C-site Te (Te$_\text{C}$) in 4H-SiC [No. 186] (4H polytype, quasi-cubic C site, charge q = 0, defect density 1 × 10²⁰ cm⁻³) was studied in PBEsol (partly with r²SCAN force constants) + T-matrix and Boltzmann transport (remark: the same calculation in r2SCAN missed its lab check; from a small supercell, whose images affect the defect strongly), where its mean phonon-defect scattering rate at 2 THz (force-constant perturbation only) equals 0.19 ns⁻¹, its mean phonon-defect scattering rate at 3 THz (force-constant perturbation only) equals 1.4 ns⁻¹, its mean phonon-defect scattering rate at 4 THz (force-constant perturbation only) equals 50 ns⁻¹, its mean phonon-defect scattering rate at 6 THz (force-constant perturbation only) equals 44 ns⁻¹, its mean phonon-defect scattering rate at 8 THz (force-constant perturbation only) equals 130 ns⁻¹ and its mean phonon-defect scattering rate at 12 THz (force-constant perturbation only) equals 120 ns⁻¹.